* orthorhombic Ta₆NbWC₄N₄ (space group No. 42): r2SCAN+SOC (remark: doubtful: it includes the strain energy of another functional's geometry) mixing energy relative to Ta₃NbC₂N₂ and Ta₃WC₂N₂ in the Pmm2 structure -2.045 meV/atom